Simulation summary

pyrochlore Zr2Nd2O7 was studied in r2SCANh (remark: without LO-TO splitting), where its highest optical phonon frequency at Γ equals 762 cm^-1. Within r2SCAN, Hg3Cs2S4 (Ibam, #72) is found to have a theoretical energy band gap of 2.20 eV. Measurements on it find a band gap of 2.81 eV (direct).